Calculated properties

CH$_{2}$N* dissociation to HCN* + H* over Si-precovered, Si-terminated Mo$_{3}$Si(110) (17.7 adatoms/nm²) (1.35 nm² of surface per periodic cell) was studied in r²SCAN+rVV10//rev-vdW-DF2 (remark: the same calculation in rev-vdW-DF2 missed its lab check on clean surfaces' barriers; the surface itself rearranges; the layer rearranges into a lower form than its reference; the search may have missed a lower arrangement of the layer), where its reverse activation barrier from the separately adsorbed products equals 0.98 eV. Within optB88-vdW//rev-vdW-DF2, the splitting of H$_{2}$* into 2 H* on CoAl(110) terminated by both Al and Co, with Cl precoverage of 7.7 per nm² (0.91 nm² of surface per periodic cell) (remark: the same calculation in rev-vdW-DF2 missed its lab check on clean surfaces' barriers; the program warned about an electronic state) is found to have a reverse activation barrier from the separately adsorbed products of 2.12 eV and an energy of the transition state relative to the gas-phase reactant of 1.21 eV. Within RPBE//rev-vdW-DF2, the surface reaction AlH(CH$_{3}$)$_{2}$* → Al(CH$_{3}$)$_{2}$* + H* over NiAl(110) (Al/Ni termination) at an acac coverage of 2.4 per nm² (1.64 nm² cell, acac: acetylacetonate) (remark: the layer rearranges into a lower form than its reference) is found to have a reverse activation barrier from the separately adsorbed products of 0.48 eV. Within rev-vdW-DF2, the reaction CO2* → CO* + O* on Al-terminated RuAl(100) precovered with 11.2 CO per nm² (1.07 nm² cell) (remark: this method missed its lab check on clean surfaces' barriers; the layer rearranges into a higher form than its reference, and a lower one may exist) is found to have a reverse activation barrier from the separately adsorbed products of 0.12 eV and an energy of the transition state relative to the gas-phase reactant of 0.85 eV. Within r²SCAN+rVV10//rev-vdW-DF2, the SiH$_{2}$I$_{2}$* → SiH$_{2}$I* + I* reaction on CO-precovered (6.2 CO/nm²) RuSi(110) of CsCl type with Ru/Si termination (0.97 nm² of surface per periodic cell) (remark: the same calculation in rev-vdW-DF2 missed its lab check on clean surfaces' barriers; the saddle has no imaginary mode on a rigid slab) is found to have a reverse activation barrier from the separately adsorbed products of 2.38 eV and an energy of the transition state relative to the gas-phase reactant of -0.05 eV. SiH$_{3}$Cl* dissociation into SiH$_{2}$Cl* and H* on Si-terminated TaSi$_{2}$(10-12) with 6.5 preadsorbed I atoms per nm² (1.53 nm² of surface per periodic cell) was studied in RPBE//rev-vdW-DF2 (remark: the surface itself rearranges; an adsorbed state may be short-lived; the barrier may be far too high, as the path may not begin at the reactant's lowest pose; the layer rearranges into a higher form than its reference, and a lower one may exist; the search may have missed a lower arrangement of the layer; getting through the layer probably has a higher barrier), where its reverse activation barrier from the separately adsorbed products equals 0.06 eV. the elementary step SiH$_{4}$(ad) → SiH$_{3}$(ad) + H(ad) on acac-modified Ru(10-15) (ligand density 1.8 nm⁻²) (1.69 nm² cell, acac: acetylacetonate) was studied in RPBE//rev-vdW-DF2, where its reverse activation barrier from the separately adsorbed products equals 0.21 eV and its energy of the transition state relative to the gas-phase reactant equals -2.03 eV. Si$_{2}$H$_{6}$* dissociation to SiH$_{3}$SiH$_{2}$* + H* on Cl/Mo(321) with 7.2 Cl atoms/nm² (1.11 nm² of surface per periodic cell) was studied in r²SCAN+rVV10//rev-vdW-DF2 (remark: the same calculation in rev-vdW-DF2 missed its lab check on clean surfaces' barriers; the layer rearranges into a higher form than its reference, and a lower one may exist; an adsorbate has partly split; an adsorbed state may be short-lived), where its reverse activation barrier from the separately adsorbed products equals 1.77 eV. Within r²SCAN+rVV10//rev-vdW-DF2, the reaction SiH2I2* → SiH2I* + I* on Si-terminated NiSi2(111) precovered with 8.7 Cl per nm² (1.15 nm² cell) (remark: the same calculation in rev-vdW-DF2 missed its lab check on clean surfaces' barriers; the surface itself rearranges; the layer rearranges into a higher form than its reference, and a lower one may exist; an adsorbed state may be short-lived; the barrier may be too high, as the path starts above the reactants' lowest state) is found to have a reverse activation barrier from the separately adsorbed products of 1.07 eV. dissociation of adsorbed SiHCl$_{3}$ into SiHCl$_{2}$* and Cl* on the Co/Si-terminated (100) surface of CoSi at a Cl precoverage of 8.5 nm⁻² (1.17 nm² of surface per periodic cell) was studied in r²SCAN+rVV10//rev-vdW-DF2 (remark: the same calculation in rev-vdW-DF2 missed its lab check on clean surfaces' barriers; the surface itself rearranges; the layer rearranges into a higher form than its reference, and a lower one may exist; the energy of spin polarization is rev-vdW-DF2's; the saddle has no imaginary mode on a rigid slab; the slab's lower magnetic state isn't used), where its reverse activation barrier from the separately adsorbed products equals 0.43 eV. the reaction Rh(Me-amd)(CO)* → Rh(Me-amd)* + CO* on Si-terminated MnP-type RhSi(011) (axes b < a < c) precovered with 15.2 Si per nm² (1.58 nm² cell, Me-amd: N,N'-dimethylacetamidinate) was studied in optB88-vdW//rev-vdW-DF2 (remark: the same calculation in rev-vdW-DF2 missed its lab check on clean surfaces' barriers; the surface itself rearranges; the barrier may be far too high, as the path may not begin at the reactant's lowest pose), where its reverse activation barrier from the separately adsorbed products equals 0.34 eV. Within RPBE//rev-vdW-DF2, the reaction H2* → 2 H* on Si-terminated PtSi(011) (axes b < a < c) precovered with 15.8 Si per nm² (1.58 nm² of surface per periodic cell) (remark: the surface itself rearranges; the layer rearranges into a lower form than its reference; an adsorbed state may be short-lived; the search may have missed a lower arrangement of the layer) is found to have a reverse activation barrier from the separately adsorbed products of 1.74 eV.